Computed values

Fr2BiP2 (Fmmm, orthorhombic) | r2SCAN | cell volume per atom 43.7 Å3/atom
ZnV2O6 (Amm2, orthorhombic) | r2SCAN | a 5.144 Å | lattice parameter b 5.380 Å | c-axis length 9.646 Å | mass density 3.275 g/cc | mean distance to the closest neighbouring atom 1.746 Å | smallest first-neighbour distance of vanadium 1.570 Å [measured: ZnV2O6 (C2): density 4.38 g/cm³ (single crystal, X-ray density)]
cubic CaSiO3 perovskite (Pm-3m, cubic), uniaxially strained by +2% along [001] | MACE-MPA-0+D3(BJ) (machine-learned potential) | lowest q = 0 optical phonon frequency ν_opt (minus sign if imaginary) 216.9 cm-1
SnZrCl6 (R-3, rhombohedral), cell parameters taken from SnZrBr6 | HSE06 | calculated direct band gap 3.577 eV
WMo2S5Te (Cm, monoclinic) | rVV10 | electron band mass 0.68 m0
LaPd4Au (Cmmm) | optB88-vdW (remark: doubtful: it includes the strain energy of another functional's geometry) | enthalpy of formation -0.62 eV atom⁻¹
KFeO3 (R3, rhombohedral) | PBEsol | incompressibility 78 GPa
Cs2KLa3Te6 (C2/m, monoclinic) | PBEsol | calculated Eg 1.55 eV
chalcopyrite BeSiAs2 | r2SCAN | mass density 4.099 g/cc | mean distance to the closest neighbouring atom 2.283 Å | a 5.334 Å | c-axis length 10.65 Å | mean interatomic distance between arsenic and its 4 nearest neighbouring atoms 2.309 Å
RuCu2Ag (P3m1, trigonal) | r2SCAN | mass density 10.26 g/cc | mean distance to the closest neighbouring atom 2.579 Å | a 2.664 Å | c-axis length 8.845 Å | mean distance d_avg of the 12 nearest atoms from the Cu site 2.632 Å
KLaSTe (R3m) | PET-MAD-S 1.6 (machine-learned potential) | lowest q = 0 optical phonon frequency ν_opt (minus sign if imaginary) 90.09 cm-1 | average lattice thermal conductivity at room temperature 2.211 W/m-K | lattice contribution to the thermal conductivity normal to the c axis at room temperature 2.717 W/m-K | lattice thermal conductivity κL along c at room temperature 1.199 W/m-K | directionally averaged lattice thermal conductivity at room temperature without isotope scattering 2.235 W/m-K
SrOs2O6 (P-31m, trigonal), (0001) biaxial strain, ε = +1% | PBEsol | cell volume per atom 13.8 Å3/atom
Ti3ZnAlIn (I4/mmm, tetragonal) | SevenNet-l3i5 (machine-learned potential) | incompressibility 115 GPa
Ag2ZnPbS4 (I-4, tetragonal), (001) biaxial strain, ε = -0.5% | r2SCAN | lowest q = 0 optical phonon frequency ν_opt (minus sign if imaginary) 30.62 cm-1
Sc2AlN3 (P2/m, monoclinic) | r2SCAN (remark: without LO-TO splitting) | ω_max(Γ) 749 cm-1
ordered Mg0.4Zn0.6O (Cm, monoclinic) | r2SCAN | enthalpy of formation -2.11 eV atom⁻¹